Simulation summary

According to DFT-r2SCAN, the W-decorated Σ7(321)/[-111] STGB in fcc-Cu (substitutional at Cu site, 4.18 solute atoms/nm²) has a nearest-neighbor W-Cu distance (shortest) of 2.56 Å, a Bader charge of the W solute of 0.66 e and an expansion normal to the boundary relative to the clean boundary of 0.00 Å.